DFT results

## Sr2PbHf3O9 (space group P4/mmm)
DFT (PBE) results
cell length a: 4.142 Å
lattice parameter c: 12.43 Å
volumetric mass density: 8.266 g/cm3
⟨dNN⟩: 2.238 Å